First-principles data

When a fluorine dopant on an oxygen site (FO) in baddeleyite-type HfO2 (threefold-coordinated O site, +1 charge state) is calculated with GGA-PBEsol, the d(F–Hf) to the closest Hf atom is 2.14 Å, the spring constant for stretching between fluorine and the closest hafnium atom is 3.8 eV/Å², the F–Hf distance to the 2nd nearest Hf atom is 2.17 Å, the F–Hf stretching force constant for the 2nd nearest Hf atom is 2.3 eV/Å², the F–Hf distance (3rd nearest Hf atom) is 2.26 Å and the F–Hf bond-stretching force constant k (3rd closest Hf atom) is 1.2 eV/Å².